the reaction CH2OH* → CHOH* + H* on Ru(0001) by optB88-vdW//rev-vdW-DF2 (remark: not checked against measurements) -> ΔE_rxn (species adsorbed separately) -0.21 eV
amorphous SiO2 surface bearing 4.1 OH groups per nm², reaction O-H* + ZrCp(NMe2)3 → O-Zr(C5H5)(NMe2)2* + HNMe2 (with further changes of bonds; ZrCp(NMe2)3 = (cyclopentadienyl)tris(dimethylamido)zirconium), 1.45 nm² supercell by rev-vdW-DF2//r²SCAN+rVV10 (remark: not checked against measurements; one patch of a glass that a learned potential made; the gaseous product is hardly bound there; the slab has a lower form) -> reaction energy before product desorption, relative to the separated reactants -1.84 eV
*MoOI3 → *MoOI2 + *I over Mo(321) by rev-vdW-DF2 (remark: this method puts whole depositions too far uphill; a pose with a barely broken bond is lower; a bond is so stretched that an adsorbate may be little more than its pieces) -> ΔE_rxn (species adsorbed separately) -0.93 eV